Within G0W0@ωB97X-D3(BJ)//ωB97X-D3(BJ), gaseous AlH2(OSiMe3) (name: dihydrido(trimethylsiloxo)aluminium) (remark: not checked against measurements) is found to have a binding energy of occupied level 8 (counted from the highest, with levels of like energy grouped) of 14.0 eV, a binding energy of occupied level 9 (counted from the highest, with levels of like energy grouped) of 14.2 eV, a binding energy of occupied level 10 (counted from the highest, with levels of like energy grouped) of 14.5 eV, a binding energy of occupied level 11 (counted from the highest, with levels of like energy grouped) of 14.8 eV, a binding energy of occupied level 12 (counted from the highest, with levels of like energy grouped) of 17.1 eV and a binding energy of occupied level 13 (counted from the highest, with levels of like energy grouped) of 22.1 eV.

gaseous Ga(NHMe)3 (name: tris(methylamido)gallium) was studied in G0W0@ωB97X-D3(BJ)//ωB97X-D3(BJ) (remark: not checked against measurements), where its binding energy of occupied level 8 (counted from the highest, with levels of like energy grouped) equals 16.0 eV, its binding energy of occupied level 9 (counted from the highest, with levels of like energy grouped) equals 16.5 eV, its binding energy of occupied level 10 (counted from the highest, with levels of like energy grouped) equals 21.4 eV, its binding energy of occupied level 11 (counted from the highest, with levels of like energy grouped) equals 25.2 eV, its binding energy of occupied level 12 (counted from the highest, with levels of like energy grouped) equals 25.4 eV and its binding energy of occupied level 13 (counted from the highest, with levels of like energy grouped) equals 26.8 eV.

gaseous InMeF(dmp) (name: (3-dimethylaminopropyl)fluoro(methyl)indium) was studied in G0W0@ωB97X-D3(BJ)//ωB97X-D3(BJ) (remark: not checked against measurements), where its binding energy of occupied level 8 (counted from the highest, with levels of like energy grouped) equals 13.5 eV, its binding energy of occupied level 9 (counted from the highest, with levels of like energy grouped) equals 13.7 eV, its binding energy of occupied level 10 (counted from the highest, with levels of like energy grouped) equals 13.7 eV, its binding energy of occupied level 11 (counted from the highest, with levels of like energy grouped) equals 14.8 eV, its binding energy of occupied level 12 (counted from the highest, with levels of like energy grouped) equals 15.3 eV and its binding energy of occupied level 13 (counted from the highest, with levels of like energy grouped) equals 16.2 eV.

gaseous GaMe2(CH2SiMe3) (name: dimethyl(trimethylsilylmethyl)gallium) was studied in G0W0@ωB97X-D3(BJ)//ωB97X-D3(BJ) (remark: not checked against measurements), where its binding energy of occupied level 8 (counted from the highest, with levels of like energy grouped) equals 14.5 eV, its binding energy of occupied level 9 (counted from the highest, with levels of like energy grouped) equals 15.4 eV, its binding energy of occupied level 10 (counted from the highest, with levels of like energy grouped) equals 21.0 eV, its binding energy of occupied level 11 (counted from the highest, with levels of like energy grouped) equals 21.5 eV, its binding energy of occupied level 12 (counted from the highest, with levels of like energy grouped) equals 21.9 eV and its binding energy of occupied level 13 (counted from the highest, with levels of like energy grouped) equals 21.9 eV.

gaseous MgCpPh (name: (cyclopentadienyl)(phenyl)magnesium) was studied in G0W0@ωB97X-D3(BJ)//ωB97X-D3(BJ) (remark: not checked against measurements), where its binding energy of occupied level 8 (counted from the highest, with levels of like energy grouped) equals 13.7 eV, its binding energy of occupied level 9 (counted from the highest, with levels of like energy grouped) equals 13.9 eV, its binding energy of occupied level 10 (counted from the highest, with levels of like energy grouped) equals 14.3 eV, its binding energy of occupied level 11 (counted from the highest, with levels of like energy grouped) equals 14.9 eV, its binding energy of occupied level 12 (counted from the highest, with levels of like energy grouped) equals 16.6 eV and its binding energy of occupied level 13 (counted from the highest, with levels of like energy grouped) equals 17.7 eV.

gaseous AlH2(OiPr) (name: dihydrido(isopropoxo)aluminium) was studied in G0W0@ωB97X-D3(BJ)//ωB97X-D3(BJ) (remark: not checked against measurements), where its binding energy of occupied level 8 (counted from the highest, with levels of like energy grouped) equals 14.2 eV, its binding energy of occupied level 9 (counted from the highest, with levels of like energy grouped) equals 14.9 eV, its binding energy of occupied level 10 (counted from the highest, with levels of like energy grouped) equals 15.5 eV, its binding energy of occupied level 11 (counted from the highest, with levels of like energy grouped) equals 17.0 eV, its binding energy of occupied level 12 (counted from the highest, with levels of like energy grouped) equals 19.5 eV and its binding energy of occupied level 13 (counted from the highest, with levels of like energy grouped) equals 22.6 eV.

gaseous GaF2Cl (name: chlorodifluorogallium) was studied in G0W0@ωB97X-D3(BJ)//ωB97X-D3(BJ) (remark: not checked against measurements), where its binding energy of occupied level 8 (counted from the highest, with levels of like energy grouped) equals 26.0 eV, its binding energy of occupied level 9 (counted from the highest, with levels of like energy grouped) equals 28.9 eV, its binding energy of occupied level 10 (counted from the highest, with levels of like energy grouped) equals 28.9 eV and its binding energy of occupied level 11 (counted from the highest, with levels of like energy grouped) equals 36.5 eV.

Within G0W0@ωB97X-D3(BJ)//ωB97X-D3(BJ), gaseous TeH(OMe) (name: hydrido(methoxo)tellurium) (remark: not checked against measurements) is found to have a binding energy of occupied level 8 (counted from the highest, with levels of like energy grouped) of 22.5 eV and a binding energy of occupied level 9 (counted from the highest, with levels of like energy grouped) of 30.9 eV.

Within G0W0@ωB97X-D3(BJ)//ωB97X-D3(BJ), gaseous SnMe3(NC4H8) (name: trimethyl(pyrrolidino)tin) (remark: not checked against measurements) is found to have a binding energy of occupied level 8 (counted from the highest, with levels of like energy grouped) of 14.0 eV, a binding energy of occupied level 9 (counted from the highest, with levels of like energy grouped) of 14.4 eV, a binding energy of occupied level 10 (counted from the highest, with levels of like energy grouped) of 14.6 eV, a binding energy of occupied level 11 (counted from the highest, with levels of like energy grouped) of 16.3 eV, a binding energy of occupied level 12 (counted from the highest, with levels of like energy grouped) of 18.8 eV and a binding energy of occupied level 13 (counted from the highest, with levels of like energy grouped) of 18.9 eV.

gaseous GaMe2(OH) (name: hydroxodimethylgallium) was studied in G0W0@ωB97X-D3(BJ)//ωB97X-D3(BJ) (remark: not checked against measurements), where its binding energy of occupied level 8 (counted from the highest, with levels of like energy grouped) equals 25.8 eV and its binding energy of occupied level 9 (counted from the highest, with levels of like energy grouped) equals 30.0 eV.

gaseous SnFCl3 (name: trichlorofluorotin) was studied in G0W0@ωB97X-D3(BJ)//ωB97X-D3(BJ) (remark: not checked against measurements), where its binding energy of occupied level 8 (counted from the highest, with levels of like energy grouped) equals 26.5 eV and its binding energy of occupied level 9 (counted from the highest, with levels of like energy grouped) equals 36.2 eV.

gaseous Te(NH2)(NEtMe) (name: amido(ethylmethylamido)tellurium) was studied in G0W0@ωB97X-D3(BJ)//ωB97X-D3(BJ) (remark: not checked against measurements), where its binding energy of occupied level 8 (counted from the highest, with levels of like energy grouped) equals 14.6 eV, its binding energy of occupied level 9 (counted from the highest, with levels of like energy grouped) equals 15.2 eV, its binding energy of occupied level 10 (counted from the highest, with levels of like energy grouped) equals 15.6 eV, its binding energy of occupied level 11 (counted from the highest, with levels of like energy grouped) equals 16.0 eV, its binding energy of occupied level 12 (counted from the highest, with levels of like energy grouped) equals 16.6 eV and its binding energy of occupied level 13 (counted from the highest, with levels of like energy grouped) equals 18.4 eV.